Simulation summary

- clean W(110), tris(tert-butoxy)(hydroxy)silane adsorbed on a full inhibitor layer of butanethiol (bound by BuSH → C4H9S* + ½ H2; 6.1 per nm²), in-plane cell area 1.48 nm²: rev-vdW-DF2//r2SCAN+rVV10 (remark: not checked against measurements) energy change on adsorption of the intact molecule (negative if bound) -0.55 eV
- amorphous WO3 with 4.1 OH per nm² (a model of tungsten's native oxide), carrying the product of O-H* + Mo(NMe2)4 → O-Mo(NMe2)3* + HNMe2, H2 adsorbed, 1.46 nm² cell: optB88-vdW//r2SCAN+rVV10 (remark: not checked against measurements; one patch of a glass that a learned potential made; the precursor's own reaction is doubtful) energy change on adsorption of the intact molecule (negative if bound) -0.10 eV
- low-cristobalite SiO2(101) carrying 4.9 single (non-geminal) silanols per nm², bis(cyclopentadienyl)ruthenium adsorbed, in-plane cell area 1.63 nm²: rev-vdW-DF2//r2SCAN+rVV10 (remark: not checked against measurements) energy change on adsorption of the intact molecule (negative if bound) -0.69 eV
- clean Ru(0001), Si(NCO)4 adsorbed on a full inhibitor layer of (dimethylamino)trimethylsilane (bound by SiMe3(NMe2) → SiC5H14N* + ½ H2; 1.9 per nm²), in-plane cell area 1.57 nm²: rev-vdW-DF2//r2SCAN+rVV10 (remark: not checked against measurements) energy change on adsorption of the intact molecule (negative if bound) -0.45 eV